Computed values

Q: What does r2SCAN+rVV10 give for orthorhombic HgH2SeBr2 (No. 36)?
A: The mean Bader basin volume (Hg) is 23.1 Å³, the mean Bader basin volume (H) is 6.0 Å³, the mean Bader basin volume (Se) is 27.9 Å³ and the mean Bader basin volume (Br) is 35.3 Å³.

Q: What does r2SCAN give for tetragonal La-Cu compound La4Cu (No. 87)?
A: The mean Bader basin volume (La) is 34.0 Å³ and the mean Bader basin volume (Cu) is 27.5 Å³.

Q: What does r2SCAN+rVV10 give for triclinic sodium protactinium hafnium telluride (Na3PaHf2Te6) (No. 2)?
A: The mean Bader basin volume (Na) is 9.8 Å³, the mean Bader basin volume (Pa) is 23.4 Å³, the mean Bader basin volume (Hf) is 16.6 Å³ and the mean Bader basin volume (Te) is 42.9 Å³.

Task: estimate the r2SCAN+U result for double perovskite SFWO.
Answer: mean Bader basin volume (Sr) 15.8 Å³, mean Bader basin volume (Fe) 9.1 Å³, mean Bader basin volume (W) 8.4 Å³ and mean Bader basin volume (O) 13.0 Å³